We ran PBEsol on Li4OCl2 (space group I4/mmm, #139) and found that its arithmetic mean of the Voigt and Reuss shear moduli is 28.21 GPa, its Young's modulus (Voigt–Reuss–Hill average) is 69.93 GPa, its elastic stiffness coefficient c11 is 85.50 GPa, its elastic stiffness coefficient c12 is 21.04 GPa and its elastic stiffness coefficient c13 is 28.27 GPa.